- Nb4ZnC2P (space group P-6m2, No. 187), gallium-on-zinc substitution, substitution level 1/4: r²SCAN+D3(BJ)-ATM density of states within about 0.4 eV of the Fermi energy 0.335 states/eV per atom
- Ir2CoAl4 (space group R-3m), neutral Al vacancy (11-fold site), 28-atom cell: r²SCAN+rVV10 density of states within about 0.4 eV of the Fermi energy 0.531 states/eV per atom
- PbGe3STe3 (space group Cm, No. 8): HISS calculated electronic band gap 0.81 eV
- bcc Hf: GGA-PBEsol density of states within about 0.4 eV of the Fermi energy 1.828 states/eV per atom, elastic tensor component C11 81.42 GPa, elastic tensor component C12 120.2 GPa, elastic tensor component C44 54.29 GPa